DFT results

## MnCo2Ir intermetallic (space group P4/mmm)
DFT-r2SCAN results
average volume per atom: 12.4 Å^3/atom

## SrRhO3 (space group Pnma)
DFT-PBEsol results
average volume per atom: 13.0 Å^3/atom